Calculated properties

GaAlSb2 (P3m1, trigonal), (11-20) face, film thickness 8.7 Å by DFT (r2SCAN) -> electron affinity 3.9 eV
LaY3Al4O12 (Im-3m, cubic) by SevenNet-0+D3(BJ) (machine-learned potential) -> maximum zone-centre phonon frequency ω_max of the modelled cell 808.3 1/cm
TaWMoS6, sheet by DFT-PBEsol -> E_vac − EF 5.8 eV
MgZnO2 (P3m1, trigonal), neutral Mg monovacancy (site 1 of 3), 36-atom supercell by DFT (LDA) (remark: doubtful: the moment doesn't fit the electron count, so bands are partly filled on this k-mesh) -> net spin magnetic moment per cell 1.682 μB, highest spin moment of any atom 0.345 μB
dithallium oxide (R-3m, rhombohedral), free-standing 2D crystal, 4 monolayers by r²SCAN+rVV10 -> computed lowest direct band-gap energy E_dir 1.018 eV
FeB-type YNi (Pnma, orthorhombic), (001) face, film thickness 8.2 Å by PET-OMat-S (machine-learned potential) -> surface energy per unit area 1.2 J/m²
alpha-dilanthanum trisulfide, (010) face, film thickness 6.1 Å by revPBE+D3 (remark: doubtful: it includes the strain energy of another functional's geometry) -> surface energy per unit area 1.1 J/m²
rhombohedral tetraaluminium tricarbide, substitutional N on the C site (5-fold site), 1-in-12 doping, with +1.5% equibiaxial strain parallel to (0001) by SevenNet-0 (machine-learned potential) -> substitutional energy -3.2 eV
HfSn3O8 (P2/m), Ga substituting for Sn (site 2 of 2), 1 in 6 by MACE-MPA-0 (machine-learned potential) -> substitutional energy 1.1 eV
silicon(IV) oxide (P1, triclinic), neutral interstitial H atom, 24-atom supercell by HSE06@PBE -> computed width of the largest electronic gap close to EF 6.581 eV, computed E_gap (HOMO-LUMO) 6.581 eV, net spin magnetic moment per cell 1 μB, highest spin moment of any atom 0.264 μB [experiment: undoped SiO2 (quartz, P3121): band gap 9.0 eV (approximate)]
CdMgMoWO8 (P2, monoclinic) by DFT (LDA) -> formation energy -2.4 eV atom⁻¹
Ge2BiSbTe5 (Cm, monoclinic), substitutional Si on the Sb site, 1 out of 4 by DFT-PBEsol -> lattice parameter a 13.33 Å, unit-cell parameter b 6.016 Å, lattice parameter c 9.451 Å, average bond length at the dopant site (6 nearest neighbors) 2.879 Å, relative variation of the volume per atom -1.505 %
CoAuInBi (Pmn21), (010) surface, 7.1 Å film by DFT-PBEsol -> computed energy band gap 0.0 eV
AuIn4 (Ccce, orthorhombic) by DFT-PBEsol -> V/N 24 Å^3/atom
Ga2AlB2P5 (R3m, rhombohedral) by PET-OMat-S (machine-learned potential) -> G_VRH 61.22 GPa, Young's modulus (Voigt–Reuss–Hill average) 152.2 GPa, elastic stiffness constant C11 175.6 GPa, elastic stiffness constant C12 51.15 GPa, elastic stiffness constant C13 51.87 GPa, elastic stiffness constant C33 233.7 GPa
Ga2SeS, free-standing 2D crystal by DFT-PBE (remark: doubtful) -> ionisation energy 6.0 eV
dicobalt boride (I4/mcm, tetragonal), (101) face, film thickness 4.8 Å by optB88-vdW (remark: doubtful: it includes the strain energy of another functional's geometry) -> surface energy per unit area 2.9 J/m²
WMo2S6 (Cm, monoclinic), free-standing 2D crystal, 2 monolayers by optB86b-vdW (remark: doubtful) -> electron affinity 4.4 eV
InAlPAs (P3m1, trigonal), neutral As monovacancy (site 3 of 3), pure-element reservoirs, 36-atom supercell by DFT (LDA) (remark: doubtful: it includes the strain energy of another functional's geometry) -> ΔEf 4.1 eV
AgCu3O2 (Cmce, orthorhombic) by DFT (LDA) -> formation energy -0.4 eV atom⁻¹
BaSrO2 (P4/mmm, tetragonal) by PW91 (remark: doubtful: it includes the strain energy of another functional's geometry) -> energy of mixing ΔE_mix (reference states: BaO and SrO, both in space group Fm-3m) 45.85 meV atom⁻¹
In2GaAsP2 (Cc, monoclinic), (010) face, film thickness 12.3 Å by r²SCAN+D3(BJ) -> ionisation energy 5.4 eV
CoRhCu2Al8 (P422) by DFT-PBE (remark: doubtful: it includes the strain energy of another functional's geometry) -> energy of mixing ΔE_mix (reference states: RhCuAl4 and CoCuAl4, both in space group I422) -0.223 meV atom⁻¹
Mg6CdZnO8 (P2/m, monoclinic), substitutional F on the O site (site 3 of 4), x_F = 6.25% by DFT (r2SCAN) -> lattice parameter a 5.287 Å, unit-cell parameter b 3.021 Å, lattice parameter c 10.22 Å, average bond length at the dopant site (6 nearest neighbors) 2.241 Å, relative variation of the volume per atom 2.720 %
Fe2CoNiB4 (Pm, monoclinic), substitutional Mo on the Fe site (site 1 of 2), 1 out of 8 by DFT-PBE -> lattice parameter a 4.036 Å, unit-cell parameter b 2.992 Å, lattice parameter c 5.358 Å, average bond length at the dopant site (7 nearest neighbors) 2.234 Å, relative variation of the volume per atom 2.543 %
orthorhombic BaF2 (Pnma), (010) surface, 6.2 Å film by DFT-PBE -> surface energy per unit area 0.5 J/m² [experiment: BaF2 (Fm-3m): surface energy 0.28 J/m² (experimental)]
beta-trigermanium tetranitride (P63/m, hexagonal), substitutional C on the N site (site 2 of 2), 1 out of 16 by DFT-PBEsol -> computed width of the largest electronic gap close to EF 0.689 eV, computed E_gap (HOMO-LUMO) 0.375 eV
Cr3Si-type Mo3Al, substitutional Hg on the Al site, 1 out of 8 by DFT-PBE (remark: doubtful: it includes the strain energy of another functional's geometry) -> substitutional energy 2.6 eV
SnSi4Ge5 (Cm, monoclinic), neutral Si monovacancy (site 3 of 4), pure-element reservoirs, 30-atom supercell by DFT-PBE (remark: doubtful: it includes the strain energy of another functional's geometry) -> ΔEf 2.0 eV
c-elemental silicon, (110) face, 15.5 Å slab, dangling bonds saturated with H by DFT-PBE -> ionisation energy 4.7 eV
AgCuAl2 (P-6m2, hexagonal), (11-20) face, film thickness 4.3 Å by r²SCAN+SOC (remark: doubtful: it includes the strain energy of another functional's geometry) -> surface energy per unit area 1.2 J/m²
carobbiite (potassium fluoride), (001) face, film thickness 10.6 Å by DFT (r2SCAN) -> electron affinity 0.3 eV